Calculated properties

| Compound | Space group | Method | Result | experimental value |
|---|---|---|---|---|
| CsTh2I5 | P-1 | r2SCAN+rVV10 | mass density 6.27 g cm⁻³; formation energy with respect to competing phases 45 meV atom⁻¹; cohesive energy (E_coh) 3.93 eV per atom | - |
| Sc8N7 | Fm-3m | r2SCAN meta-GGA | mass density 4.16 g cm⁻³; formation energy with respect to competing phases 14 meV atom⁻¹; cohesive energy (E_coh) 6.42 eV per atom; DOS at EF 0.18 per eV per atom | - |
| KBa3Ga5Se10Cl2 | P1 | r2SCAN+rVV10 | mass density 4.75 g cm⁻³; formation energy with respect to competing phases 0 meV atom⁻¹; cohesive energy (E_coh) 3.98 eV per atom | - |
| DyNi4Si | Cmmm | r2SCAN meta-GGA | mass density 8.91 g cm⁻³; formation energy with respect to competing phases -59 meV atom⁻¹; DOS at EF 0.58 per eV per atom | - |
| InAlGe2Se2 | R3m | r2SCAN+rVV10 | mass density 4.80 g cm⁻³; formation energy with respect to competing phases 60 meV atom⁻¹; cohesive energy (E_coh) 3.82 eV per atom | - |
| Sc4Zr3Ta4C8 | C2/m | r2SCAN meta-GGA | mass density 7.38 g cm⁻³; formation energy with respect to competing phases 93 meV atom⁻¹; cohesive energy (E_coh) 7.35 eV per atom; DOS at EF 0.40 per eV per atom | - |
| CaAg6O8 | Fm-3m | r2SCAN meta-GGA | mass density 5.56 g cm⁻³; formation energy with respect to competing phases 32 meV atom⁻¹; cohesive energy (E_coh) 3.37 eV per atom; DOS at EF 0.50 per eV per atom | - |
| Hg4Ti6Ta4O25 | P2/c | r2SCAN+U | mass density 7.53 g cm⁻³; formation energy with respect to competing phases 37 meV atom⁻¹ | - |
| La4Si4O13 | P21 | r2SCAN meta-GGA | mass density 4.74 g cm⁻³; formation energy with respect to competing phases 27 meV atom⁻¹; cohesive energy (E_coh) 6.80 eV per atom | - |
| Sr2MgSe2F2 | I4/mmm | r2SCAN meta-GGA | mass density 4.52 g cm⁻³; formation energy with respect to competing phases 142 meV atom⁻¹; cohesive energy (E_coh) 4.59 eV per atom | - |
| Zr3Co | Pnma | BEEF-vdW | mass density 6.83 g cm⁻³; formation energy with respect to competing phases 26 meV atom⁻¹; DOS at EF 1.51 per eV per atom | Zr3Co (PuBr3 (BRe3) type, Cmcm): density 7.07 g/cm³ |
| HfSn2O6 | Cmmm | r2SCAN meta-GGA | mass density 7.70 g cm⁻³; formation energy with respect to competing phases 16 meV atom⁻¹; cohesive energy (E_coh) 5.82 eV per atom | - |
| Nb5Ge3 | I4/mcm | MS2 | mass density 8.64 g cm⁻³; DOS at EF 0.46 per eV per atom | density 8.55 g/cm³ (W5Si3 type, X-ray density) |
| CaBi6O4(PO4)4 | P-1 | r2SCAN meta-GGA | mass density 6.88 g cm⁻³; formation energy with respect to competing phases -26 meV atom⁻¹; cohesive energy (E_coh) 4.88 eV per atom | - |
| V9CoAl2 | P-3c1 | r2SCAN meta-GGA | mass density 5.99 g cm⁻³; formation energy with respect to competing phases 83 meV atom⁻¹; cohesive energy (E_coh) 4.65 eV per atom; DOS at EF 1.26 per eV per atom | - |
| PtGaSe | P213 | r2SCAN+rVV10 | mass density 10.20 g cm⁻³; formation energy with respect to competing phases 160 meV atom⁻¹; cohesive energy (E_coh) 4.41 eV per atom; DOS at EF 0.70 per eV per atom | - |
| Li3Al2H9 | P6_3/m | r2SCAN+rVV10 | mass density 0.74 g cm⁻³; formation energy with respect to competing phases 94 meV atom⁻¹; cohesive energy (E_coh) 2.57 eV per atom | - |
| Hf2Tl3BBi2 | P-3m1 | r2SCAN+rVV10 | mass density 11.48 g cm⁻³; formation energy with respect to competing phases 45 meV atom⁻¹; cohesive energy (E_coh) 4.25 eV per atom; DOS at EF 0.50 per eV per atom | - |
| B37N35 | Cm | r2SCAN meta-GGA | mass density 2.20 g cm⁻³; formation energy with respect to competing phases 60 meV atom⁻¹; cohesive energy (E_coh) 6.79 eV per atom | - |
| Y7NiPd2 | Cmc2_1 | r2SCAN meta-GGA | mass density 5.59 g cm⁻³; formation energy with respect to competing phases 12 meV atom⁻¹; cohesive energy (E_coh) 4.62 eV per atom; DOS at EF 1.13 per eV per atom | - |
| NiTe2O5 | Pbcn | r2SCAN+U | mass density 5.68 g cm⁻³; formation energy with respect to competing phases 24 meV atom⁻¹ | NiTe2O5 (Pnma): density 5.71 g/cm³ (single crystal) |
| Zn3Al2GeSe8 | P-4 | r2SCAN+rVV10 | mass density 4.81 g cm⁻³; formation energy with respect to competing phases 12 meV atom⁻¹; cohesive energy (E_coh) 3.51 eV per atom | - |
| Sc14Hf3Zn31 | P3m1 | r2SCAN meta-GGA | mass density 6.42 g cm⁻³; formation energy with respect to competing phases 35 meV atom⁻¹; cohesive energy (E_coh) 2.87 eV per atom; DOS at EF 0.66 per eV per atom | - |
| Gd8AgGa7O24 | P-1 | r2SCAN meta-GGA | mass density 8.08 g cm⁻³; formation energy with respect to competing phases 59 meV atom⁻¹; cohesive energy (E_coh) 5.86 eV per atom | - |